crystal  space group  system  functional  remark  surface energy [J/m²]
1T-palladium ditelluride  -  (10$\bar{1}$0) surface plane, 7.1 Å film  rev-vdW-DF2  doubtful: it includes the strain energy of another functional's geometry  0.53
tantalum digermanide  P6$_{2}$22  (0001) surface plane, 11.2 Å film  PET-OMAD-S (machine-learned potential)  -  1.71
ordered Zr$_{0.5}$Ti$_{0.5}$N  R$\bar{3}$m  (11$\bar{2}$0) surface plane, 7.8 Å film  PBEsol  -  2.89
HfTiO4  P2/c  (001) surface, 7.6 Å film  PBEsol  -  1.19